Computed values

When the (100) surface plane of Mg4CuZn (I422) (film thickness 9.8 Å) is calculated with r2SCAN+D3(BJ) (remark: doubtful), the density of states within about 0.2 eV of the Fermi energy is 0.459 states/eV per atom.

We ran rev-vdW-DF2 on the (110) surface plane of TaTcIrAl (F-43m) (film thickness 8.7 Å) and found that its density of states within about 0.2 eV of the Fermi energy is 0.557 states/eV per atom.